Simulation summary

Calculations on Nb8C5N (Cmmm) (-1.5% biaxial strain in the (010) plane, other dimensions held) with PET-OMat-S (machine-learned potential) yield a strain energy per atom of 11.90 meV atom⁻¹ and an average in-plane stress (σ_xx + σ_yy)/2 (tensile > 0) of -10.54 GPa.